DFT results

Compound  Space group  Case  Theory  Remark  Result  measured
CdZn2S3  P31m  -  HSE06  -  cell length a 6.826 Å; lattice parameter c 6.457 Å; mass density 4.325 g/cm^3; average nearest-neighbor distance ⟨d$_{NN}$⟩ 2.376 Å; minimum distance between any two atoms 2.323 Å  -
Ba$_2$SiS$_4$  Ama2, No. 40  -  MGGAC  -  calculated max. energy gap near E$_F$ 3.863 eV; calculated energy gap between occupied and unoccupied states 3.863 eV  -
BaPdGe3  -  (100) film, about 9 Å thick, with Pt for the outermost Pd  BLYP  doubtful  density of electronic states g(E) within roughly 0.2 eV on either side of the Fermi level 0.415 states/eV per atom  -
Na2HgSe2  I4/mmm  neutral Hg-on-Se antisite, 25-atom cell, from the pure elements  MACE-MPA-0 (machine-learned potential)  -  E$_f$ 1.31 eV  -
Ba3Au4  R-3  Cu substituting for Au (site 1 of 3), 1 in 16  HSE06  -  substitution energy 1.24 eV  -
κ-Co$_3$AlC  Pm$\bar{3}$m, No. 221  -  WC  -  density of electronic states g(E) within roughly 0.4 eV on either side of the Fermi level 0.714 states/eV per atom  -
LaOH  F-43m  P substituting for O, 1 in 8  HSE06  -  calculated max. energy gap near E$_F$ 2.693 eV; calculated energy gap between occupied and unoccupied states 0.000 eV; total magnetization of the cell 1 μ_B; largest local spin magnetic moment μ$_{spin}$ 0.449 μ_B  -
ordered ZnS$_{0.25}$Te$_{0.75}$  I$\bar{4}$2m, No. 121  -  Stillinger-Weber (force field)  without LO-TO splitting  maximum zone-center phonon frequency (no LO-TO splitting) 413 cm^-1  -
BaHfP2O8  C2/m  Ge substituting for P, 1 in 6  r2SCAN+D3(BJ)  -  total magnetization of the cell 1 μ_B; largest local spin magnetic moment μ$_{spin}$ 0.752 μ_B  -
Mg2Zn3S4Te  R3m  (11-20) surface, 7.9 Å film  HSE12+SOC  -  EA 3.02 eV  -
gamma-VH$_2$  Fm$\bar{3}$m, No. 225  Sn at the vanadium position, substitution level 1/16  GGA-PBEsol  -  density of electronic states g(E) within roughly 0.4 eV on either side of the Fermi level 0.538 states/eV per atom; degree of spin polarisation around E$_F$ 4.79 %; total magnetization of the cell 3.529 μ_B  -
D03-ordered Fe$_3$Al  -  -  HSE06  -  density of electronic states g(E) within roughly 0.4 eV on either side of the Fermi level 0.482 states/eV per atom; degree of spin polarisation around E$_F$ -52.86 %; largest local spin magnetic moment μ$_{spin}$ 3.150 μ_B  ordered moment 1.46 μB (D03, for Fe, Fe1 site)